NiCp(NO) adsorbed on Ni-terminated δ-Ni2Si(100) (axes b < a < c) precovered with 2.9 N(CH3)2 per nm², 1.05 nm² cell | rev-vdW-DF2 (remark: the layer rearranges into a higher form than its reference, and a lower one may exist; an adsorbate's ring lies on the surface, and has nearly left its metal) | Ni-N bond length of the adsorbed species 1.84 angstrom | N-O bond length of the adsorbed species 1.21 angstrom